Computed values

Within PBEsol, Pt12SiGe3 [P-42m] is found to have an E_form of -0.38 eV per atom.